With GGA-PBEsol, we obtain for neutral Al_Hf in HfNi4Al3 in P4/mmm, no. 123 (pure-element reservoirs, 32-atom supercell) an E_f of -0.11 eV.
With GGA-PBEsol, we obtain for neutral V_Cd (next to 3 S and 1 Se) in ordered Cd0.6Zn0.4S0.2Se0.8 in Cm, no. 8 (pure-element reservoirs, 30-atom supercell) an E_f of 3.62 eV.
Calculations on neutral Sn_i in Ba2AgZn3Sn4 in P-4m2, no. 115 (pure-element reservoirs, 30-atom supercell) with r2SCAN meta-GGA yield an E_f of 1.92 eV.
Calculations on neutral V_Nb in Dion–Jacobson CsBiNb2O7 (pure-element reservoirs, 44-atom supercell) with MACE-MPA-0 (machine-learned potential) yield an E_f of 10.44 eV.
With r2SCAN meta-GGA, we obtain for neutral V_Ni in Ni6In2N in Fm-3m, no. 225 (pure-element reservoirs, 36-atom supercell) an E_f of 0.58 eV.
With DFT-LDA, we obtain for neutral V_Po in La2PoH4 in R-3m, no. 166 (pure-element reservoirs, 49-atom supercell) (remark: doubtful: it includes the strain energy of another functional's geometry) an E_f of 3.16 eV.
Calculations on a neutral Li interstitial in W2SSe3 in Imm2 (24-atom cell, from the pure elements) with OFR2 (remark: doubtful: it includes the strain energy of another functional's geometry) yield an E_f of -0.11 eV.
With MS-B86bl, we obtain for neutral V_Si (site 1 of 3) in Zr2RhPt3Si4 in P-4m2, no. 115 (pure-element reservoirs, 40-atom supercell) (remark: doubtful: it includes the strain energy of another functional's geometry) an E_f of 2.01 eV.
Calculations on neutral V_Y in Y2MnIr4Si3 in P-4m2, no. 115 (pure-element reservoirs, 30-atom supercell) with GGA-PBEsol (remark: not the ground state) yield an E_f of 4.77 eV.
Calculations on neutral V_Pd in Y3PtPd2In3 in P31m, no. 157 (pure-element reservoirs, 27-atom supercell) with HSE06 hybrid DFT (remark: doubtful: it includes the strain energy of another functional's geometry) yield an E_f of 2.54 eV.
With PET-OMAD-S+D3(BJ) (machine-learned potential), we obtain for neutral Te_Se (site 1 of 5) in ordered In0.125Ga0.875Te0.375Se0.625 in P3m1, no. 156 (pure-element reservoirs, 48-atom supercell) an E_f of 0.45 eV.
Calculations on neutral As_Sb (site 5 of 5) in Al6AsSb5 in Cm, no. 8 (pure-element reservoirs, 48-atom supercell) with r2SCAN+D4 yield an E_f of -0.55 eV.